Computed values

Within DFT (r2SCAN), SrMgGa2Al [I-4m2] is found to have an average DOS within approximately ±0.2 eV of the Fermi level of 0.241 states/eV per atom, an unscreened plasma energy averaged over polarisation directions of 4.357 eV, an ab-plane unscreened plasma frequency of 4.837 eV, a c-axis unscreened plasma energy of 3.188 eV, a (ρλ)_avg over directions of 22.07 10⁻¹⁶ Ω m² and a product of resistivity and electron mean free path in the ab plane of 18.27 10⁻¹⁶ Ω m².
rutile lead dioxide (+1.5% biaxial strain in the (110) plane, other dimensions held) was studied in LDA (VWN), where its calculated bandgap energy equals 0.00 eV. Measurements on unstrained PbO2 (β, P42/mnm) find an optical gap of 1.7 eV.
Ti2Cr [Cmcm] (+2.4% uniaxial strain along [010]) was studied in hybrid DFT (HSE06), where its volume equals 15.2 Å³ per atom.
Cu2ZnGeTe4 [I-4] was studied in vdW-DF3-opt2 (remark: without LO-TO splitting), where its highest optical phonon frequency at Γ equals 209 cm-1.
Within DFT (r2SCAN), Hf2TiN2 [R-3m] (+3.38% shear strain between [0001] and [1-100]) (remark: doubtful: the average over energy may be far from the value at the Fermi level itself, and can even change the other way) is found to have an average DOS within approximately ±0.2 eV of the Fermi level of 0.412 states/eV per atom.
TaAlB [Cmcm] (on the lattice of MoAlB) was studied in hybrid DFT (HSE06), where its calculated bandgap energy equals 0.00 eV.
Within MS-B86bl, Lu2Pt2Al [C2/m] is found to have an average DOS within approximately ±0.4 eV of the Fermi level of 0.615 states/eV per atom.
ZnGa2HfN4 [I-42m] was studied in DFT (PBEsol), where its C33 equals 252.9 GPa, its C44 equals 86.56 GPa, its Poisson's ratio (Voigt–Reuss–Hill average) equals 0.327, its aggregate compressional wave velocity V_P equals 5.933 km s⁻¹, its transverse acoustic velocity v_T in polycrystalline form equals 3.011 km s⁻¹ and its Debye temperature Θ_D from the average sound velocity equals 435.3 K.
Cd2ZnSe3 [I-4m2] (at 1.5 GPa) was studied in DFT (r2SCAN), where its volume equals 26.1 Å³ per atom.
Within DFT (r2SCAN), Al3P2As [Imm2] (+1.6% biaxial strain in the (001) plane) is found to have a maximum first-shell Al–neighbour separation r_max of 2.466 angstrom and an out-of-plane strain normal to (001) of -1.579 %.
Within DFT (r2SCAN), ordered In0.6Al0.4As0.2Sb0.8 [R3m] is found to have a volume of 31.5 Å³ per atom.
Within rVV10+U, ordered CuAlS0.5Se1.5 [C2] is found to have a lowest zone-center optical phonon frequency (negative if imaginary) of 62.90 cm-1.